According to HSE06 on r2SCAN+rVV10 geometries, ilmenite-type BaSnO3 (stress-free) (remark: not checked against measurements; the ilmenite-type cell's phonons weren't tested) has an energy relative to the perovskite phase of 448.6 meV per formula unit.